Computed values

Formula; Space group; Case; Theory; Remark; Result
hexagonal HfAuIn; P-6m2, #187; -; OFR2; doubtful; DOS near EF (about ±0.4 eV) 0.478 states/eV per atom
tetragonal CaBiO2I; I4mm, #107; In atom occupying a Ca lattice site, sublattice concentration 1/5; GW (G₀W₀@r2SCAN); -; "theoretical widest DOS gap near the Fermi level EF 1.679 eV; theoretical highest occupied to lowest unoccupied eigenvalue gap 1.170 eV"
14H-PbI2; P3m1; sheet, 1 layer; r2SCAN+rVV10+SOC; -; energy of cleavage 0.19 J/m2
tetragonal HfTiCu; P4/mmm, #123; -; LDA; -; DOS near EF (about ±0.2 eV) 0.591 states/eV per atom